First-principles data

Q: What does r2SCAN+rVV10 give for C₁₃H₁₅NO₄S in P2₁?
A: The mean Bader charge (C) is 0.35 e, the mean Bader charge (H) is 0.09 e, the mean Bader charge (O) is -1.16 e, the mean Bader charge (N) is -1.28 e and the mean Bader charge (S) is 0.04 e.

Q: What does DFT-r2SCAN give for YZrSbO₆ in P3̄1c?
A: The quadrupole coupling size (O) is 4.60 MHz and the highest NQR line (O) is 1.35 MHz.

Q: What does r2SCAN+U+rVV10 give for Cu2AuCl6 in C2/c?
A: The electrons per atom (filled shells, Cu 3d) is 9.6, the band centre from the Fermi level (filled shells, Cu 3d) is -2.88 eV, the electrons per atom (filled shells, Au 5d) is 9.1, the band centre from the Fermi level (filled shells, Au 5d) is -4.68 eV, the electrons per atom (filled shells, Cl 3p) is 5.4 and the band centre from the Fermi level (filled shells, Cl 3p) is -3.16 eV.

Task: estimate the DFT-r2SCAN result for Na₂Bi₄O₇ in C2/c.
Answer: electrons per atom (filled shells, Bi 6s) 1.6, band centre from the valence band top (filled shells, Bi 6s) -8.14 eV, electrons per atom (filled shells, Bi 6p) 1.6, band centre from the valence band top (filled shells, Bi 6p) -2.78 eV, electrons per atom (filled shells, O 2p) 5.0 and band centre from the valence band top (filled shells, O 2p) -1.87 eV

Q: What does DFT-r2SCAN give for LaMg₅Ni in Cmcm?
A: The plasma frequency is 2.89 eV, the rms Fermi velocity is 4.66 ×10⁵ m/s, the resistivity times mean free path is 29.4 ×10⁻¹⁶ Ω m², the lowest plasma frequency is 1.86 eV, the highest plasma frequency is 3.96 eV and the resistivity times mean free path along best axis is 16.4 ×10⁻¹⁶ Ω m².

Q: What does DFT-r2SCAN give for Pt₁₁Al₅ in P2/m?
A: The nearest neighbours (Pt–Al) is 2.51 Å and the nearest neighbours (Pt–Pt) is 2.72 Å.

Q: What does DFT-r2SCAN give for AgPdO3 in Cmmm?
A: The interband ε2 (0.5 eV) is 7.0, the interband ε2 (0.75 eV) is 9.5, the interband ε2 (1 eV) is 8.0, the interband ε2 (1.25 eV) is 12, the interband ε2 (1.5 eV) is 16 and the interband ε2 (2 eV) is 11.

Q: What does DFT-r2SCAN give for CoRh₂Pt in P4/mmm?
A: The net moment is 0.86 μB per atom.

Q: What does r2SCAN+rVV10 give for RbKZn₂P₂ in P3̄m1?
A: The energy of formation is -0.57 eV per atom.

Q: What does r2SCAN+rVV10 give for C₆H₄CuNO₂ in Fdd2?
A: The nearest neighbours (H–C) is 1.08 Å, the nearest neighbours (C–O) is 1.24 Å, the nearest neighbours (N–C) is 1.35 Å, the nearest neighbours (C–C) is 1.38 Å and the nearest neighbours (Cu–O) is 1.85 Å.

Task: estimate the DFT-r2SCAN result for PaFeAsN in P4/nmm.
Answer: site moments (Pa) 0.04 μB and site moments (Fe) 2.93 μB

Task: estimate the DFT-r2SCAN result for Ni3Rh3Zn in R-3.
Answer: states at the Fermi level 0.87 per eV per atom

Q: What does DFT-r2SCAN give for ZrZnIn₂ in P4/mmm?
A: The elastic constant (C11) is 169 GPa, the elastic constant (C12) is 51.7 GPa, the elastic constant (C13) is 58.8 GPa, the elastic constant (C33) is 172 GPa, the elastic constant (C44) is 57.2 GPa and the elastic constant (C66) is 58.6 GPa.

Task: estimate the DFT-r2SCAN result for MnAsS in Pmn2₁.
Answer: volume 18.8 Å³ per atom

Task: estimate the DFT-r2SCAN result for BaPdZn in P2₁3.
Answer: plasma frequency 2.46 eV, rms Fermi velocity 2.94 ×10⁵ m/s and resistivity times mean free path 25.6 ×10⁻¹⁶ Ω m²

Q: What does DFT-r2SCAN give for Sr2Ca6La in P-6m2?
A: The states at the Fermi level per eV per atom of its element (Sr 4d) is 0.67, the states at the Fermi level per eV per atom of its element (Ca 3d) is 0.43, the states at the Fermi level per eV per atom of its element (La 5d) is 0.60 and the states at the Fermi level per eV per atom of its element (La 4f) is 0.054.